Calculated properties

crystal  system  functional  remark  bond dissociation energy (BDE) at 0 K [eV]
the gas-phase dissociation nPrCOOH → CH3CH2CHC(O)OH + H  parent molecule: butyric acid  CCSD(T)//ωB97X-D3(BJ)  not checked against measurements  4.00
the gas-phase dissociation CHFI2 → CHFI + I  -  B2GP-PLYP-D3(BJ)//ωB97X-D3(BJ)  not checked against measurements  2.05
the gas-phase dissociation Sb(OMe)2 → Sb(OMe) + OCH3  -  PBE0-D3(BJ)//ωB97X-D3(BJ)  not checked against measurements  2.70
Br atom loss from gaseous CHClBrI to form CHClI  -  r2SCAN-D4//ωB97X-D3(BJ)  not checked against measurements  2.35
gas-phase dissociation Se(SMe)2 → Se(SMe) + SMe  -  ωB97M-V//ωB97X-D3(BJ)  not checked against measurements  2.10
the gas-phase dissociation MeCH=NH → HCNH + CH3  parent molecule: ethanimine  ωB97M-V//ωB97X-D3(BJ)  not checked against measurements  3.84
gas-phase dissociation ScCl2(NHMe) → ScCl2 + NHMe  -  CCSD(T)//ωB97X-D3(BJ)  not checked against measurements  4.49
H atom loss from gaseous AlH3(CO) to form AlH2(CO)  -  B2GP-PLYP-D3(BJ)//ωB97X-D3(BJ)  not checked against measurements  3.15